| compound | space group | expt. | method | formation energy [eV/atom] |
|---|---|---|---|---|
| MnFeB | P-1 | - | r²SCAN | -0.23 |
| C₈H₁₂CdN₆S₄ | P2₁/c | - | r2SCAN+rVV10 | -0.08 |
| PtIr₂NiLa₆ | R3 | - | r²SCAN | -0.66 |
| NdP5 | P21/m | - | r²SCAN | -0.66 |
| Na3Bi2SbTe6 | C2/m | - | r2SCAN+rVV10 | -0.60 |
| GaLa₄ | P4̄2₁c | - | r²SCAN | -0.24 |
| NaSr2CeF8 | I-4m2 | - | r2SCAN+U | -4.10 |
| PbIn2Br6 | R3 | - | r2SCAN+rVV10 | -0.94 |
| C14H14N2NiO5S2 | P-1 | - | r2SCAN+rVV10 | -0.32 |
| Bi₂HfSr | R3̄m | - | r2SCAN+rVV10 | -0.67 |
| Sn₃Pt₄PdLa₂ | P4̄m2 | - | r²SCAN | -0.90 |
| Pd2Au3In3 | P-62m | - | r²SCAN | -0.36 |
| Ba7Fe6S14 | C2/c | - | r2SCAN+rVV10 | -1.61 |
| Pr3MnBi5 | P63/mcm | - | r2SCAN+rVV10 | -0.76 |
| K2Sn2Si2O7 | P-3m1 | - | r²SCAN | -2.40 |
| Ti₅Si | R32 | - | r²SCAN | -0.30 |
| PuNa₂Br₂Cl₄ | C2/m | - | r2SCAN+rVV10 | -1.97 |
| Cs2ZnOs(CN)6 | Fm-3m | - | r²SCAN | -0.26 |
| NiCoY₂ | P2₁/m | - | r²SCAN | -0.20 |
| Zn₆AgRh₅ | Immm | - | r²SCAN | -0.41 |
| InCu₆NaO₈ | Pm3̄ | - | r²SCAN | -0.99 |
| Ca6Bi3O | Cmc21 | - | r2SCAN+rVV10 | -1.35 |
| IrY₂B₆ | Pbam | - | r²SCAN | -0.69 |
| AlAu₃Ti₂ | P2/m | - | r²SCAN | -0.45 |
| Sn₂Pd₅Sr | Immm | - | r²SCAN | -0.56 |
| V₃MgRb₂F₁₂ | C2/m | - | r2SCAN+U | -3.29 |
| Pd2MnGa | I4/mmm | Pd2MnGa (L21, Fm-3m): formation enthalpy = -218 kJ/mol | r²SCAN | -0.59 |
| RuCuF₇ | Imma | - | r2SCAN+U | -1.94 |
| AlAuTb | Pnma | - | r²SCAN | -0.88 |
| Ni₄HfSc | F4̄3m | - | r²SCAN | -0.47 |
| Mg2Pd3P | R-3m | - | r²SCAN | -0.64 |
| ordered SrTe₀.₈S₀.₂ | I4/mmm | - | r2SCAN+rVV10 | -2.09 |